First-principles data

r²SCAN ΔSCF on r²SCAN+rVV10 geometries run on clean C54-TiSi2(001), C atom (in C4H10N; bonded to 3 H and C, and to Ti of the surface) of reacted Ta(NtBu)(NEt2)3 (split into C12H29N3Ta (on Si and Ti) and C4H10N (on Si and Ti)), coverage 0.64 per nm² (remark: not checked against measurements; the thin slab distorts; the surface is metastable, as it has a lower form; other products may be lower) finished: core-level C 1s binding-energy shift (relative to C bonded to 3 H and C in gaseous Ta(NtBu)(NEt2)3, a mean over 6 such atoms, after adding the adsorbate-free surface's work function) = -0.99 eV, initial-state part of the C 1s shift (relative to C bonded to 3 H and C in gaseous Ta(NtBu)(NEt2)3, a mean over 6 such atoms, after adding the adsorbate-free surface's work function) = 1.26 eV, final-state (screening) part of the C 1s shift (relative to C bonded to 3 H and C in gaseous Ta(NtBu)(NEt2)3, a mean over 6 such atoms, after adding the adsorbate-free surface's work function) = -2.25 eV